Simulation summary

Q: What does ωB97M-V//ωB97X-D3(BJ) give for gaseous CoCp(C2Me2)(CO) (name: (2-butyne)(carbonyl)(cyclopentadienyl)cobalt)?
A: The proportion of Co 3d character in the extra electron's orbital at the rearranged anion geometry is 88 %, the proportion of C 2p character in the extra electron's orbital at the rearranged anion geometry is 8 % and the root-mean-square radius of the orbital occupied by the excess electron in the rearranged anion is 1.1 angstrom.